PBEsol predicts that CaPd2InGa (P4/nmm) has a N(E) within ~0.2 eV of E_F of 0.501 states/eV per atom. TM gives a neutral Y-on-Sc antisite in Y3ScO6 (Cmc21) (40-atom cell, from the pure elements) (remark: doubtful: it includes the strain energy of another functional's geometry) an E_f of 0.31 eV. vdW-DF predicts that cubic TiNb3Al12 (No. 229) has a computed VBM–CBM gap of 0.00 eV. MACE-MPA-0 (machine-learned potential) predicts that rhombohedral Cu5Al2 (No. 166) has a B_0 of 115 GPa.